formula  symmetry  case  functional  remark  total spin magnetic moment of the cell [Bohr magnetons]  largest on-site spin moment [Bohr magnetons]
MoSeTe  P-6m2  N on the Se site, sublattice concentration 1/8  rVV10  doubtful: the moment doesn't fit the electron count, so bands are partly filled on this k-mesh  0.713  0.089